Computed values

silver (Ag) (space group Fm-3m, no. 225), La diffusing by the vacancy mechanism, on the Ag sublattice, in a pair with one Ag vacancy / DFT-r2SCAN (remark: this method missed its lab check on differences between solutes) / diffusion activation energy at the equilibrium vacancy concentration 1.00 eV / Q at fixed vacancy concentration 0.16 eV
rhodium aluminide (RhAl) (space group Pm-3m, no. 221), Mg diffusing by the vacancy mechanism, substitutional on the Rh site, paired with a Rh vacancy, chemical potentials limited by the elemental phases or spontaneous vacancy formation, competing compounds neglected / DFT-r2SCAN (remark: this method missed its lab check; an upper bound; diffusion in real samples may be far faster) / activation energy of diffusion with equilibrium vacancies, Rh-rich 5.33 eV / activation energy of diffusion with equilibrium vacancies, Al-rich 3.55 eV
dinickel silicide (Ni2Si) (space group Pnma, no. 62), Ca diffusing by the vacancy mechanism, Ni-substitutional, in a pair with V_Ni, axes chosen so that c > a > b, rich limits at Δμi = 0 or zero vacancy formation energy, whichever is reached first, without other compounds / optB86b-vdW on r2SCAN geometries (remark: the same calculation in r2SCAN missed its lab check; an upper bound; diffusion in real samples may be far faster) / activation energy of diffusion with equilibrium vacancies, Ni-rich 2.34 eV / activation energy of diffusion with equilibrium vacancies, Si-rich 1.54 eV
Ti5Si3 (space group P63/mcm), Ga migration by the vacancy mechanism, on Ti's site, paired with a vacancy of Ti, rich limits set by the pure elements or spontaneous vacancies, ignoring other compounds / DFT-r2SCAN (remark: this method missed its lab check; an upper bound; diffusion in real samples may be far faster) / activation energy of diffusion with equilibrium vacancies, Ti-rich 5.12 eV / activation energy of diffusion with equilibrium vacancies, Si-rich 3.82 eV
TiSi (space group Pnma), Zn migration by the vacancy mechanism, on Si's site, paired with a vacancy of Si, axes b < c < a, rich limits set by the pure elements or spontaneous vacancies, ignoring other compounds / DFT-r2SCAN (remark: this method missed its lab check; diffusion in real samples may be far faster) / activation energy of diffusion with equilibrium vacancies, Ti-rich 4.26 eV / activation energy of diffusion with equilibrium vacancies, Si-rich 5.87 eV
Mo3Si (space group Pm-3n), Ge migration by the vacancy mechanism, on Mo's site, paired with a vacancy of Mo, rich limits set by the pure elements or spontaneous vacancies, ignoring other compounds / RPBE on r2SCAN geometries (remark: the same calculation in r2SCAN missed its lab check; an upper bound; diffusion in real samples may be far faster) / activation energy of diffusion with equilibrium vacancies, Mo-rich 3.54 eV / activation energy of diffusion with equilibrium vacancies, Si-rich 3.13 eV
molybdenum mononitride (MoN) (space group Pnma, no. 62), Ta diffusing by the vacancy mechanism, on the Mo site, paired with a V_Mo, axes b < c < a, rich limits from the pure elements or spontaneous vacancy formation, competing phases ignored / DFT-r2SCAN (remark: this method missed its lab check; the perfect host can distort, which makes this less sure; a lower path may be missing; diffusion in real samples may be far faster) / activation energy of diffusion with equilibrium vacancies, Mo-rich 3.68 eV / activation energy of diffusion with equilibrium vacancies, N-rich 2.65 eV
titanium disilicide (TiSi2) (space group Fddd, no. 70), Be diffusing by the vacancy mechanism, substitutional on the Si site, paired with a Si vacancy, a < b < c setting, chemical potentials limited by the elemental phases or spontaneous vacancy formation, competing compounds neglected / DFT-r2SCAN (remark: this method missed its lab check; diffusion in real samples may be far faster) / activation energy of diffusion with equilibrium vacancies, Ti-rich 2.35 eV / activation energy of diffusion with equilibrium vacancies, Si-rich 3.14 eV